DFT results

With GLLB-SC, we obtain for monoclinic YLiO2 a calculated band gap of 7.65 eV.
With rev-vdW-DF2, we obtain for BiPTe2 in #156 (using the BiAsTe2 cell parameters) a calculated band gap of 0.00 eV.
With HSE06 hybrid DFT, we obtain for Ruddlesden-Popper ZrSr2O4 in #139 a calculated band gap of 4.73 eV.
Calculations on MgGe2HfO5 in P3m1 with optB88-vdW yield a calculated band gap of 0.82 eV.
With SCAN, we obtain for Sn5In2 in #12 ([100] axis strained uniaxially by +2%) a calculated band gap of 0.00 eV.
With r2SCAN meta-GGA, we obtain for Al2Cu9Ru in #164 (at a pressure of 2.5 GPa) a calculated band gap of 0.00 eV.
With DFT (PBE), we obtain for CdGe2HfO5 in #156 a calculated band gap of 0.20 eV.
Calculations on Mg4TeO7 in #216 (-3.6% (001) biaxial strain) with HSE06@PBE yield a calculated band gap of 2.52 eV.
With r2SCAN meta-GGA, we obtain for HfMg2GeO6 in #146 a calculated band gap of 5.09 eV.
With HSE03, we obtain for ordered Sn0.5Si0.5O2 in #150 a calculated band gap of 3.83 eV.
With GLLB-SC, we obtain for Sb2AsPO10 in #5 ([001] axis strained uniaxially by -2.25%) a calculated band gap of 4.61 eV.
Calculations on AlGaAsP in Pmm2 (+2.4% biaxial strain in the (010) plane, other dimensions held) with r2SCAN meta-GGA yield a calculated band gap of 1.70 eV.